Calculated properties

DFT-r2SCAN gives a neutral molybdenum-on-titanium antisite defect (next to 4 Mo, 6 Si and 2 Ti) in Ti2TaMoSi4 (space group #25) (supercell size: 32 atoms) an avg. 1NN radial relaxation around the defect (+ outward, − inward) of -0.011 Å and a largest atomic shift in the host crystal of 0.062 Å.
DFT-r2SCAN predicts that a neutral Zn vacancy (site 1 of 3) in ZrRh3Zn2 (space group P-3m1) (36-atom cell) has an avg. 1NN radial relaxation around the defect (+ outward, − inward) of -0.004 Å and a largest atomic shift in the host crystal of 0.025 Å.
DFT-r2SCAN predicts that a neutral Mg vacancy in Mg6SiO8 (space group Fm-3m) (60-atom cell) has an avg. 1NN radial relaxation around the defect (+ outward, − inward) of 0.081 Å and a largest atomic shift in the host crystal of 0.094 Å.
DFT-r2SCAN predicts that a neutral N vacancy (next to 2 Al, 2 In and 2 Sc) in Sc2InAlN4 (space group Cmmm) (48-atom cell) has an avg. 1NN radial relaxation around the defect (+ outward, − inward) of 0.071 Å and a largest atomic shift in the host crystal of 0.246 Å.
DFT-HSE06 gives a neutral missing selenium atom (site 2 of 2) in BeZnSe2 (space group #26) (supercell size: 32 atoms) an avg. 1NN radial relaxation around the defect (+ outward, − inward) of -0.092 Å and a largest atomic shift in the host crystal of 0.663 Å.
DFT-r2SCAN predicts that a neutral S vacancy (site 2 of 2) in SrAl2S4 (space group Cccm) (28-atom cell) has an avg. 1NN radial relaxation around the defect (+ outward, − inward) of -0.120 Å and a largest atomic shift in the host crystal of 0.168 Å.
DFT-r2SCAN gives a neutral Pt vacancy in Ti2PtAl3 (space group Cmmm) (36-atom cell) an avg. 1NN radial relaxation around the defect (+ outward, − inward) of 0.013 Å and a largest atomic shift in the host crystal of 0.047 Å.
DFT-r2SCAN predicts that a neutral silicon-on-nickel antisite defect in SrNi2Si (space group #59) (supercell size: 32 atoms) has an avg. 1NN radial relaxation around the defect (+ outward, − inward) of -0.004 Å and a largest atomic shift in the host crystal of 0.173 Å.